Computed values

monoclinic ordered Mg0.5Zn0.5O in C2/m, uniaxial strain ε = -2% along [010]; TM; theoretical energy gap: 2.27 eV; vs experimental value: Mg0.5Zn0.5O (alloy): band gap = 4.5 eV (film, metastable solid solution)
tetragonal Ir2RhV in P4/mmm, +2% equibiaxial strain in (110), other strain components zero; BEEF-vdW; theoretical energy gap: 0.00 eV